- Sr2Cu3AuSn4 [P1]: r²SCAN D_calc 7.441 g/cm^3, ⟨d_NN⟩ 2.738 Å, unit-cell parameter a 6.072 Å, unit-cell parameter b 6.584 Å, unit-cell parameter c 6.587 Å, mean separation ⟨d⟩ between copper and its 6 closest neighbors 2.654 Å
- FeBi2HfO6 [P21/c]: PBEsol+DMFT long-time d-shell moment in the paramagnet (maximum over sites) 3.854 μB, instantaneous d-shell moment (maximum over sites) 3.876 μB
- TiTaNi2Al4 [Pmm2]: PBEsol+DMFT long-time d-shell moment in the paramagnet (maximum over sites) 0.229 μB, instantaneous d-shell moment (maximum over sites) 1.637 μB, quasi-particle mass in units of the bare band mass 1.173
- Cd3Zn2Se2Te3 [Cm], In-on-Cd substitution (next to 4 Se), 1 in 9: HSE06 theoretical widest gap in the density of states around E_F 0.554 eV, theoretical HOMO-LUMO energy gap ΔE_HL 0.000 eV
- Ag4TeO4S [P213], Zn-on-Ag substitution (3-fold site), 1 in 16: r2SCAN+D3(BJ) largest local magnetic moment (spin contribution) 0.062 μB
- K2Ti2O5 [C2/m], P substituting for O (next to 1 Ti), 1 in 20: HSE06 energy of substitution 5.7 eV
- SnMoSe3Te [Pm], sheet, 2 layers: r²SCAN density of states within about 0.2 eV of the Fermi energy 0.410 states/eV per atom
- MnGaB (110) [Cmmm], 11.1 Å film: HSEsol (remark: doubtful: it includes the strain energy of another functional's geometry) surface energy per unit area 0.6 J/m2
- Ga2Al3As2Sb3 (11-20) [R3m], 6.3 Å film: HSE12s VBM depth below vacuum 5.4 eV
- Pt5Al (110) [P4/mmm], 5.9 Å film: r2SCAN+SOC density of states within about 0.2 eV of the Fermi energy 1.039 states/eV per atom
- Ir2Ni4In2C [P4/mmm]: r2SCAN+rVV10 (remark: doubtful: the average over energy may be far from the value at the Fermi level itself, and can even change the other way) density of states within about 0.4 eV of the Fermi energy 0.469 states/eV per atom
- Sr2AlGeAs [P-1], Sn-on-Ge substitution, 1 in 6: SevenNet-l3i5 (machine-learned potential) energy of substitution -0.1 eV
- Sc2Ru4GaAl [P4/mmm], neutral antisite Ru on the Sc sublattice (site 1 of 2), 32-atom cell, from the pure elements: HSE06 (remark: doubtful: it includes the strain energy of another functional's geometry) formation enthalpy 1.7 eV
- InGa3Se3S [Pm]: rev-vdW-DF2 theoretical electronic band gap 0.6 eV
- Zn6S5Se [P31m], (10-10) surface, 5.7 Å film: r²SCAN surface energy per unit area 0.5 J/m2
- CaZrV2O8 (100) [I-4m2], 7.0 Å film: PET-OMat-S (machine-learned potential) surface energy per unit area 0.4 J/m2